First-principles data

H* on clean Mo(110), coverage 0.89 per nm²; RPA@PBEsol//r2SCAN+rVV10 (remark: not checked against measurements); adsorption energy E_ads (negative = exothermic) -3.03 eV
H2Se adsorbed on hydroxylated α-Al2O3(0001), with 15.3 bridging OH per nm², coverage 0.73 per nm², intact; rev-vdW-DF2//r2SCAN+rVV10 (remark: not checked against measurements); adsorption energy E_ads (negative = exothermic) -0.41 eV